DFT-r2SCAN gives Co on the Al site at the Σ3 (111)[1-10] symmetric tilt grain boundary of CsCl-type NiAl (3.52 solute atoms per nm²) a closest Co-Ni approach of 2.33 angstrom, a closest Co-Al approach of 2.80 angstrom, a net atomic charge of the Co solute from Bader analysis of 0.13 e, a normal expansion relative to the clean grain boundary of -0.01 angstrom and a magnetic moment at the Co solute site of 1.93 Bohr magnetons.